Relaxed structures from a DFT study of interstitial Ni at the perfect basal screw dislocation in GaN (P63mc)

They can include metastable forms and reference structures, such as a clean host or a free molecule. Learned potentials proposed many of the starting structures, and made any amorphous part.

The defect in the dipole's cell (Ga288N288Ni), relaxed in r2SCAN:
577
Lattice="16.6421 -15.5336 1.5917 16.5744 15.5336 -1.592 0 0 12.7345" pbc="T T T"
N 23.261 7.462 -0.693
Ga 10.366 8.077 -0.63
N 12.206 7.444 -0.474
Ga 21.425 8.103 -0.521
N 21.434 10.055 -0.495
Ga 12.219 10.659 -0.482
N 21.395 4.926 -0.425
Ga 12.217 5.494 -0.419
N 17.736 7.464 -0.411
Ga 15.897 8.092 -0.4
N 15.902 10.041 -0.398
Ga 17.739 10.685 -0.395
N 15.9 4.865 -0.321
Ga 17.733 5.514 -0.334
N 17.739 12.635 -0.317
Ga 15.901 13.267 -0.289
N 12.201 2.26 -0.19
N 17.718 2.28 -0.155
Ga 15.886 2.916 -0.156
Ga 23.196 0.524 -0.051
N 15.93 -0.317 0.126
N 21.455 -0.279 0.132
Ga 17.757 0.333 0.095
Ga 12.24 0.315 0.176
N 3.86 2.277 0.214
Ga 29.727 2.91 0.225
N 17.772 -2.898 0.314
Ga 15.931 -2.267 0.292
N 12.246 -2.919 0.387
Ga 21.481 -2.237 0.404
N 10.431 -0.325 0.377
N 25.965 2.421 0.44
Ga 10.414 -2.269 0.533
N 23.316 -2.87 0.643
Ga 7.608 2.903 0.562
N 7.611 4.853 0.611
Ga 26.031 5.468 0.647
N 10.403 -5.499 0.658
Ga 23.311 -4.839 0.659
N 27.018 -5.504 0.933
Ga 6.701 -4.844 0.94
Ga 24.198 8.087 0.884
N 6.692 -2.889 0.967
Ga 24.096 2.952 0.995
N 24.171 4.893 0.978
Ga 9.441 5.487 0.964
N 9.431 7.441 0.95
Ga 27.044 -2.275 1.099
Ni 25.122 0.854 1.143
N 20.496 7.482 1.09
Ga 13.136 8.077 1.125
N 13.144 10.024 1.114
Ga 20.504 10.686 1.114
N 28.873 -2.932 1.215
Ga 4.857 -2.267 1.178
N 9.39 2.246 1.24
N 13.145 4.855 1.195
Ga 20.486 5.537 1.183
N 14.976 7.45 1.191
Ga 18.656 8.105 1.175
N 18.663 10.053 1.188
Ga 14.979 10.674 1.196
N 27.078 -0.341 1.261
Ga 6.646 0.352 1.321
N 18.655 4.88 1.264
Ga 14.979 5.5 1.259
N 14.985 12.623 1.287
Ga 18.662 13.271 1.283
N 4.841 -0.316 1.396
Ga 28.858 0.326 1.438
N 14.965 2.269 1.45
N 20.474 2.301 1.352
Ga 13.132 2.909 1.392
Ga 18.642 2.929 1.415
N 32.543 -0.317 1.47
Ga 1.153 0.331 1.49
N 14.993 -13.262 1.742
N 18.707 -0.304 1.704
Ga 15 0.321 1.7
Ga 20.537 0.363 1.701
Ga 18.679 -12.609 1.762
N 13.177 -0.325 1.782
N 28.798 2.27 1.815
Ga 4.793 2.927 1.845
N 18.696 -10.659 1.919
Ga 15.007 -10.032 1.933
N 15.009 -2.909 1.899
Ga 18.702 -2.257 1.893
N 13.171 -10.676 2.006
Ga 20.533 -10.019 2.001
N 15.006 -8.081 1.997
Ga 18.695 -7.435 2.009
N 18.703 -5.483 1.994
Ga 15.008 -4.859 1.992
N 20.543 -2.888 1.99
Ga 13.171 -2.274 1.952
Ga 9.445 0.317 1.958
N 6.589 2.244 2.028
Ga 26.966 2.936 2.03
N 20.534 -8.07 2.092
Ga 13.165 -7.449 2.068
N 13.172 -5.5 2.077
Ga 20.542 -4.845 2.063
N 9.457 -8.099 2.243
N 9.463 -2.905 2.166
N 26.984 4.878 2.22
Ga 6.66 5.487 2.193
Ga 24.235 -7.452 2.301
N 24.247 -5.496 2.269
Ga 9.471 -4.856 2.262
Ga 24.297 -2.306 2.282
N 24.505 -0.42 2.345
N 7.633 -5.489 2.509
Ga 26.099 -4.891 2.529
Ga 7.642 -2.254 2.548
N 23.262 7.463 2.503
N 26.118 -2.96 2.639
N 10.386 4.846 2.595
Ga 23.256 5.512 2.59
Ga 10.37 8.065 2.562
N 12.211 7.44 2.711
Ga 21.427 8.106 2.668
N 21.435 10.056 2.69
Ga 12.225 10.649 2.705
N 3.924 -2.896 2.769
Ga 29.791 -2.272 2.837
N 7.689 -0.31 2.76
N 23.161 2.265 2.786
Ga 10.375 2.903 2.829
N 21.413 4.895 2.77
Ga 12.219 5.491 2.764
N 17.736 7.462 2.773
Ga 15.897 8.09 2.784
N 15.903 10.04 2.785
Ga 17.74 10.684 2.789
Ga 21.38 2.946 2.934
N 15.9 4.863 2.864
Ga 17.734 5.512 2.852
N 17.741 12.634 2.867
Ga 15.904 13.267 2.896
N 29.801 -0.322 3.02
Ga 3.905 0.342 3.037
N 12.201 2.259 2.992
N 17.721 2.277 3.027
Ga 15.889 2.914 3.026
N 2.082 -0.313 3.056
Ga 26.191 0.262 3.101
Ga 31.622 0.325 3.083
N 17.756 -13.256 3.331
Ga 15.923 -12.616 3.346
N 15.934 -0.317 3.306
Ga 17.763 0.33 3.271
N 21.458 -0.317 3.352
Ga 12.24 0.315 3.358
N 3.86 2.277 3.397
Ga 29.744 2.914 3.407
N 15.935 -10.667 3.51
Ga 17.77 -10.023 3.515
N 17.773 -2.9 3.49
Ga 15.933 -2.267 3.473
Ga 23.252 0.371 3.47
N 21.461 -10.656 3.594
Ga 12.245 -10.029 3.623
N 17.77 -8.073 3.593
Ga 15.929 -7.442 3.588
N 15.935 -5.492 3.585
Ga 17.773 -4.851 3.575
N 12.246 -2.92 3.57
Ga 21.476 -2.269 3.587
N 10.43 -0.325 3.559
N 26.031 2.244 3.649
N 12.238 -8.08 3.669
Ga 21.463 -7.443 3.699
N 21.469 -5.491 3.672
Ga 12.242 -4.868 3.674
Ga 10.414 -2.269 3.715
Ga 7.607 2.9 3.745
Ga 10.393 -7.454 3.819
N 10.403 -5.5 3.84
Ga 23.31 -4.863 3.846
N 23.302 -2.915 3.831
N 7.609 4.849 3.795
Ga 26.048 5.504 3.843
N 23.3 -8.094 3.87
N 27.026 -5.522 4.136
Ga 6.702 -4.843 4.123
N 6.692 -2.888 4.15
Ga 9.441 5.48 4.148
N 9.43 7.43 4.137
Ga 24.2 8.098 4.072
Ga 24.219 2.914 4.221
N 24.217 4.866 4.163
Ga 27.056 -2.323 4.283
N 20.497 7.471 4.274
Ga 13.137 8.076 4.31
N 13.147 10.023 4.303
Ga 20.505 10.686 4.299
N 28.886 -2.941 4.405
Ga 4.857 -2.267 4.362
N 9.39 2.245 4.423
N 13.144 4.854 4.379
N 18.656 4.876 4.449
Ga 14.978 5.499 4.442
Ga 20.491 5.524 4.365
N 14.977 7.449 4.375
Ga 18.658 8.1 4.359
N 18.665 10.05 4.371
Ga 14.983 10.67 4.381
Ga 6.646 0.351 4.505
N 14.991 12.619 4.474
Ga 18.664 13.271 4.467
N 27.146 -0.386 4.569
N 4.841 -0.316 4.579
N 14.964 2.268 4.631
N 20.45 2.277 4.554
Ga 13.132 2.907 4.574
Ga 18.632 2.925 4.604
N 32.549 -0.317 4.657
Ga 1.158 0.331 4.675
Ga 28.92 0.319 4.66
N 15.005 -13.261 4.926
Ga 18.679 -12.61 4.944
N 18.683 -0.316 4.891
Ga 14.999 0.32 4.879
Ga 20.505 0.34 4.894
N 13.175 -0.325 4.963
N 28.831 2.263 5.003
Ga 4.793 2.926 5.028
N 18.695 -10.66 5.101
Ga 15.012 -10.03 5.116
N 15.009 -2.91 5.08
Ga 13.171 -2.274 5.133
Ga 18.692 -2.266 5.076
Ga 9.445 0.317 5.141
N 13.177 -10.671 5.19
Ga 20.532 -10.022 5.184
N 15.007 -8.079 5.181
Ga 18.693 -7.438 5.192
N 18.697 -5.488 5.177
Ga 15.009 -4.859 5.174
Ga 20.537 -4.855 5.246
N 20.529 -2.902 5.174
N 24.333 -0.316 5.239
N 6.589 2.243 5.212
Ga 27.002 2.916 5.206
N 20.532 -8.074 5.276
Ga 13.166 -7.446 5.252
N 13.171 -5.498 5.261
N 9.465 -2.904 5.349
N 9.461 -8.079 5.433
Ga 9.473 -4.855 5.444
Ga 24.259 -2.257 5.424
N 26.996 4.86 5.396
Ga 6.659 5.482 5.377
Ga 24.235 -7.463 5.485
N 24.245 -5.512 5.453
N 7.634 -5.483 5.695
Ga 26.082 -4.883 5.709
Ga 7.643 -2.254 5.731
N 23.266 7.454 5.682
Ga 10.367 8.067 5.742
N 26.075 -2.937 5.812
N 10.385 4.845 5.78
Ga 23.268 5.5 5.762
Ga 21.43 8.1 5.849
N 7.689 -0.31 5.944
N 23.196 2.247 5.917
N 21.425 4.882 5.949
Ga 12.217 5.491 5.947
N 12.208 7.439 5.893
N 21.437 10.052 5.874
Ga 12.215 10.655 5.886
N 3.926 -2.896 5.954
Ga 29.799 -2.281 6.027
Ga 10.374 2.902 6.013
N 15.898 4.863 6.047
Ga 17.733 5.511 6.034
N 17.736 7.46 5.957
Ga 15.897 8.089 5.967
N 15.906 10.038 5.97
Ga 17.743 10.682 5.973
Ga 26.056 0.309 6.085
Ga 21.398 2.93 6.096
N 17.745 12.631 6.052
Ga 15.91 13.265 6.081
N 2.086 -0.313 6.241
N 29.83 -0.335 6.225
Ga 3.907 0.342 6.221
N 12.2 2.259 6.176
N 17.71 2.275 6.213
Ga 15.882 2.914 6.21
Ga 31.64 0.323 6.277
N 17.761 -13.257 6.516
Ga 15.929 -12.616 6.531
N 15.921 -0.32 6.49
N 21.439 -0.321 6.534
Ga 12.24 0.314 6.541
Ga 17.746 0.328 6.454
Ga 23.245 0.355 6.614
N 3.862 2.277 6.582
Ga 29.758 2.913 6.598
N 15.937 -10.667 6.695
Ga 17.772 -10.024 6.699
N 17.765 -2.905 6.674
Ga 15.927 -2.269 6.656
N 10.43 -0.324 6.742
N 21.459 -10.658 6.778
Ga 12.254 -10.031 6.807
N 17.77 -8.075 6.777
Ga 15.929 -7.442 6.772
N 15.932 -5.493 6.769
Ga 17.77 -4.854 6.759
N 12.247 -2.918 6.754
Ga 21.459 -2.274 6.766
N 26.006 2.24 6.781
N 12.24 -8.081 6.853
Ga 21.462 -7.447 6.882
N 21.465 -5.495 6.855
Ga 12.245 -4.865 6.858
Ga 10.415 -2.268 6.899
Ga 7.608 2.902 6.931
Ga 10.399 -7.445 7.007
N 10.405 -5.494 7.025
Ga 23.305 -4.86 7.015
N 23.291 -2.909 6.986
N 7.61 4.852 6.981
Ga 26.05 5.497 7.019
N 23.297 -8.1 7.054
N 27.02 -5.518 7.31
Ga 6.701 -4.84 7.307
N 6.693 -2.887 7.334
N 24.216 4.862 7.34
Ga 9.442 5.484 7.333
N 9.43 7.436 7.321
Ga 24.202 8.096 7.25
Ga 27.032 -2.287 7.431
Ga 24.211 2.912 7.38
Ga 4.857 -2.266 7.546
Ga 20.494 5.519 7.54
N 20.497 7.467 7.453
Ga 13.135 8.076 7.491
Ga 18.659 8.099 7.541
N 13.145 10.023 7.48
Ga 20.506 10.687 7.481
N 28.864 -2.931 7.584
N 27.066 -0.346 7.615
N 9.391 2.246 7.608
N 13.141 4.856 7.563
N 18.656 4.876 7.63
Ga 14.975 5.5 7.625
N 14.975 7.449 7.558
N 18.666 10.049 7.556
Ga 14.981 10.67 7.562
Ga 6.647 0.352 7.689
N 20.455 2.279 7.721
N 14.987 12.619 7.653
Ga 18.665 13.271 7.652
N 4.842 -0.315 7.764
N 32.56 -0.321 7.847
Ga 28.869 0.311 7.813
N 14.958 2.268 7.815
Ga 13.127 2.909 7.759
Ga 18.633 2.925 7.779
Ga 1.164 0.332 7.862
N 15.015 -13.262 8.114
Ga 18.681 -12.61 8.129
N 13.172 -0.325 8.149
N 18.666 -0.317 8.07
Ga 14.994 0.32 8.065
Ga 20.483 0.342 8.064
N 28.816 2.257 8.176
Ga 4.794 2.928 8.213
N 18.695 -10.66 8.286
Ga 15.017 -10.029 8.302
N 15.008 -2.911 8.266
Ga 13.171 -2.273 8.319
Ga 18.684 -2.267 8.258
N 24.302 -0.329 8.306
Ga 9.447 0.318 8.326
N 13.182 -10.673 8.376
Ga 20.532 -10.022 8.369
N 15.009 -8.08 8.366
Ga 13.168 -7.447 8.438
Ga 18.691 -7.439 8.376
N 13.172 -5.499 8.446
N 18.693 -5.49 8.361
Ga 15.009 -4.86 8.36
Ga 20.533 -4.859 8.428
N 20.519 -2.907 8.355
N 6.59 2.244 8.397
Ga 26.987 2.903 8.365
N 20.531 -8.075 8.461
N 9.465 -2.902 8.534
N 9.464 -8.084 8.614
N 24.239 -5.514 8.627
Ga 9.474 -4.852 8.629
Ga 24.241 -2.272 8.579
N 26.992 4.848 8.571
Ga 6.661 5.489 8.563
Ga 24.233 -7.464 8.665
N 7.635 -5.484 8.876
Ga 26.074 -4.884 8.878
Ga 7.643 -2.252 8.916
Ga 23.265 5.512 8.934
N 23.264 7.462 8.859
Ga 10.363 8.08 8.927
N 26.061 -2.937 8.963
N 10.385 4.847 8.964
Ga 21.428 8.105 9.028
N 3.926 -2.896 9.137
N 7.69 -0.309 9.128
Ga 26.034 0.309 9.147
N 23.19 2.25 9.056
N 21.422 4.887 9.131
Ga 12.215 5.496 9.132
N 12.204 7.447 9.077
N 17.734 7.462 9.138
N 21.436 10.055 9.056
Ga 12.223 10.646 9.068
Ga 29.796 -2.28 9.199
Ga 10.374 2.904 9.198
N 15.896 4.864 9.229
Ga 17.729 5.513 9.213
Ga 15.895 8.091 9.15
N 15.903 10.04 9.153
Ga 17.74 10.684 9.155
N 17.74 12.633 9.234
Ga 21.39 2.937 9.268
Ga 15.903 13.266 9.263
N 2.087 -0.313 9.428
N 29.811 -0.333 9.379
Ga 3.908 0.343 9.407
Ga 31.627 0.323 9.45
N 12.2 2.26 9.362
N 17.704 2.274 9.388
Ga 15.877 2.915 9.39
Ga 17.741 0.329 9.638
N 17.763 -13.256 9.702
Ga 15.932 -12.615 9.72
N 15.918 -0.32 9.675
N 21.412 -0.319 9.693
Ga 12.24 0.315 9.727
Ga 23.213 0.348 9.687
Ga 15.928 -2.269 9.843
N 3.862 2.278 9.767
Ga 29.741 2.909 9.777
N 15.938 -10.667 9.881
Ga 17.773 -10.023 9.886
Ga 17.772 -4.853 9.945
N 12.247 -2.918 9.939
N 17.768 -2.903 9.863
Ga 21.448 -2.272 9.941
N 10.431 -0.324 9.928
N 25.986 2.214 9.94
N 21.461 -10.655 9.963
Ga 12.251 -10.036 9.989
N 12.238 -8.086 10.037
N 17.771 -8.073 9.964
Ga 15.93 -7.442 9.958
N 15.933 -5.492 9.954
N 21.457 -5.497 10.04
Ga 12.245 -4.865 10.043
Ga 21.458 -7.447 10.068
N 23.272 -2.931 10.141
Ga 10.415 -2.268 10.084
Ga 7.608 2.903 10.114
N 23.299 -8.09 10.241
Ga 10.399 -7.446 10.19
N 10.405 -5.495 10.208
Ga 23.297 -4.874 10.189
N 7.61 4.853 10.164
Ga 26.052 5.498 10.199
Ga 24.201 8.094 10.433
N 27.012 -5.497 10.496
Ga 6.702 -4.841 10.49
N 6.693 -2.887 10.518
Ga 24.197 2.946 10.518
N 24.215 4.887 10.507
Ga 9.44 5.487 10.515
N 9.427 7.441 10.502
Ga 27.044 -2.351 10.566
N 20.493 7.479 10.632
Ga 4.858 -2.266 10.73
N 27.101 -0.407 10.654
N 13.143 4.857 10.746
Ga 20.481 5.536 10.714
N 14.976 7.45 10.742
Ga 13.136 8.078 10.677
Ga 18.655 8.104 10.723
N 13.145 10.024 10.667
N 18.663 10.053 10.739
Ga 14.98 10.673 10.746
Ga 20.504 10.687 10.665
N 28.875 -2.945 10.761
N 9.39 2.247 10.792
N 18.648 4.88 10.809
Ga 14.978 5.501 10.81
N 14.982 12.622 10.836
Ga 18.662 13.271 10.834
N 4.843 -0.316 10.949
Ga 6.648 0.352 10.873
N 20.432 2.285 10.886
Ga 13.13 2.91 10.943
N 32.547 -0.318 11.025
Ga 1.156 0.331 11.044
Ga 28.879 0.31 10.978
N 14.963 2.27 11.001
Ga 18.616 2.931 10.954
Ga 20.478 0.352 11.237
N 15.003 -13.263 11.295
Ga 18.681 -12.609 11.315
N 24.204 -0.376 11.324
N 13.175 -0.324 11.334
N 18.668 -0.315 11.254
Ga 14.998 0.321 11.252
Ga 18.692 -2.264 11.446
N 28.797 2.246 11.354
Ga 4.795 2.928 11.397
N 18.696 -10.659 11.472
Ga 15.011 -10.031 11.486
N 15.006 -8.081 11.55
N 18.7 -5.483 11.547
Ga 15.008 -4.859 11.544
N 15.009 -2.91 11.452
Ga 13.171 -2.273 11.504
Ga 9.446 0.318 11.51
N 13.177 -10.678 11.559
Ga 20.533 -10.02 11.555
N 20.532 -8.071 11.648
Ga 13.165 -7.45 11.622
Ga 18.694 -7.434 11.562
N 13.171 -5.501 11.629
Ga 20.54 -4.845 11.618
N 20.537 -2.889 11.553
N 6.59 2.244 11.58
Ga 26.955 2.869 11.554
N 9.465 -2.904 11.717
Ga 24.193 -2.294 11.741
N 26.985 4.835 11.747
Ga 6.661 5.491 11.745
N 9.464 -8.083 11.794
N 24.24 -5.484 11.818
Ga 9.473 -4.855 11.813
Ga 24.234 -7.445 11.853
N 7.635 -5.485 12.059
Ga 26.077 -4.848 12.074
Ga 7.643 -2.254 12.1
Ga 26.028 -0.003 12.116
N 23.137 2.404 12.133
N 10.385 4.849 12.146
Ga 23.251 5.51 12.115
N 26.062 -2.868 12.154
N 3.925 -2.896 12.32
N 7.69 -0.31 12.312
Ga 29.787 -2.278 12.385
Ga 10.375 2.905 12.381
Ga 21.337 2.991 12.424
N 2.083 -0.313 12.609
N 29.794 -0.33 12.559
Ga 3.905 0.342 12.589
Ga 31.615 0.323 12.632
N 17.757 -13.256 12.884
Ga 15.924 -12.617 12.901
N 15.936 -10.668 13.064
N 21.462 -10.655 13.147
Ga 17.771 -10.022 13.068
N 17.77 -8.072 13.146
Ga 15.929 -7.442 13.14
N 15.935 -5.491 13.137
Ga 17.773 -4.849 13.13
Ga 12.238 -10.042 13.172
N 12.235 -8.088 13.22
N 21.475 -5.482 13.225
Ga 12.243 -4.867 13.226
Ga 21.465 -7.437 13.251
N 23.301 -8.088 13.422
Ga 10.394 -7.452 13.376
